Simulation summary

MgSe2O5 (Pbcn)
functional: the study of doping limits (r2SCAN, against HSE06's band edges)
n-type doping limit below the CBM: 1.45 eV
lowest Fermi level attainable by p-type doping, referenced to the VBM: 0.64 eV

hexagonal V12Al3C8 (P63/mcm), C_i
functional: DFT (r2SCAN)
binding energy of a single interstitial C atom: -0.40 eV
relaxation volume of one C interstitial: 1.1 Å³
change in total cell magnetisation on addition of one carbon atom: 0.00 μB